| crystal | space group | method | zz component of the Bi electric-field-gradient tensor in its principal axis system [×10²¹ V/m²] | quadrupole asymmetry parameter for bismuth | abs(CQ) for Bi [MHz] | highest NQR transition frequency for Bi [MHz] | zz component of the Co electric-field-gradient tensor in its principal axis system [×10²¹ V/m²] | quadrupole asymmetry parameter for cobalt |
|---|---|---|---|---|---|---|---|---|
| BiCoO(PO4) | P21/c | r²SCAN+U | -65.9 | 0.48 | 673 | 110 | 9.49 | 0.39 |